1. Sr2ZrTiO6 [C2/m]: DFT (PBEsol) mean electron mass 0.70 electron masses
2. tetragonal PbS5Sr4 [I4/mmm]: r2SCAN meta-GGA lowest optical phonon at the zone centre (negative if imaginary) 10.99 cm⁻¹, mean electronic relative permittivity 5.660, long-wavelength refractive index (mean over directions) 2.379
3. CaYPt2 [C2]: HSE06 hybrid DFT calculated band gap 0.00 eV
4. trigonal C2Sc3 [P-3m1], at 15 GPa: HSE06 hybrid DFT lowest optical phonon at the zone centre (negative if imaginary) 202.4 cm⁻¹
5. monoclinic AlRu2Ti [C2/m]: PET-OMat-S (machine-learned potential) volume 14.1 Å³ per atom
6. cubic Ag5Mg [F-43m]: r2SCAN meta-GGA energy of formation 0.05 eV per atom
7. Rh2Cu3Al3 [P-62m]: SCAN+rVV10 calculated band gap 0.00 eV
8. trigonal AsBGa3N3 [P3m1]: HSE06 hybrid DFT energy of formation -0.41 eV per atom
9. rhombohedral Ba2CuFO2 [R-3m]: vdW-DF-cx elastic constant C33 43.15 GPa, elastic constant C44 14.77 GPa, Poisson's ratio (Hill average) 0.373, longitudinal speed of sound in a polycrystal 3.567 km/s, transverse speed of sound in a polycrystal 1.605 km/s, elastic Debye temperature 193.8 K
10. Er2PdAg [P4/mmm]: HSE06 hybrid DFT (remark: doubtful) volume 22.3 Å³ per atom
11. Mg2AgAlSe4 [I-42m]: DFT (PBEsol) mean electron mass 0.16 electron masses
12. ZrWIr6 [P4/mmm], on the lattice of TaWIr6: r2SCAN meta-GGA resistivity from phonons at 300 K (in the basal plane) 8.254 μΩ cm, resistivity from phonons at 300 K (along c) 8.162 μΩ cm, electron-phonon coupling constant λ 0.229, electrons' mean free path at 300 K 19.07 nm